Computed values

- BaMgNiF6 (space group P-31c), (10-11) surface, ending in F over F and Ni, from the bulk band edges: HSE06 hybrid DFT ionization potential 8.00 eV
- AgHg2AlS4 (space group I-42m), (001) surface, ending in half a plane of Hg over 2 S, from the bulk band edges: HSE06 hybrid DFT ionization potential 6.18 eV
- triclinic CaSi₂O₅, (100)-oriented surface, outermost layer O, subsurface CaO, from the bulk band edges: HSE06 hybrid DFT ionization potential 7.34 eV
- barium scandium oxide (Ba₃Sc₂O₆) (space group I4/mmm), (103)-oriented surface, outermost layer Ba, subsurface 2 O, from the bulk band edges: HSE06 hybrid DFT ionization potential 3.81 eV